Calculated properties

Compound & Space group & Theory & Magnetic moment [μ_B/atom] \\
\hline
cubic Ra2AuBi & Fm-3m, cubic & r²SCAN+rVV10 & 0.0 \\